{"formula": "Ti substituting for W at the coincidence interface of tetragonal WSi2(110) with Ta-terminated WC-type TaN(0001)", "case": "one solute atom per 0.71 nm², matched at 4:9 surface cells, rotated by 0.2°, TaN strained by 3.1% and 2.3%", "xc": "GGA-PBEsol", "remark": "not checked against measurements; an idealized interface, with no sites tried inside the TaN", "lowest segregation energy, referenced to a substitutional site in bulk WSi2 (negative values favour segregation) [eV]": -0.10}
{"formula": "P substituting for Si at the (114)[1-10] symmetric tilt grain boundary in C11b WSi2", "case": "substituting for Si 3.5 Å from the boundary plane, one solute atom per 0.82 nm²", "xc": "r²SCAN", "remark": "not checked against measurements", "bulk-to-segregation-site energy difference for the solute, substitutional in bulk WSi2 as reference (negative = exothermic segregation) [eV]": -0.25}
{"formula": "substitutional B on Si sites at the WSi2(110)/TiN(111) interface (tetragonal WSi2, N-terminated TiN)", "case": "solute on the most compressed Si site, one per 0.71 nm², 4:9 cell match, 0.2° rotation, TiN strain 1.2% and 0.4%", "xc": "r²SCAN", "remark": "not checked against measurements; an idealized interface, with no sites tried inside the TiN", "bulk-to-segregation-site energy difference for the solute, substitutional in bulk WSi2 as reference (negative = exothermic segregation) [eV]": 0.32}